Computed values

Ti2CdPb (Pmmm), In substituting for Cd, 1 in 8 by LDA (remark: doubtful: it includes the strain energy of another functional's geometry) -> energy of substitution -0.28 eV
ordered InP0.75Sb0.25 (I-42m) by r2SCAN (remark: doubtful: it includes the strain energy of another functional's geometry) -> E_f -0.32 eV per atom
TiGeO4 (Cmmm), (010) surface plane, film thickness 12.9 Å by PBEsol -> calculated lowest direct bandgap 1.387 eV
CsCrAsPTe7 (P1) by PBE (remark: doubtful: the gap is so narrow that the bands may be inverted) -> directionally averaged hole effective mass (harmonic mean) 0.690 m_0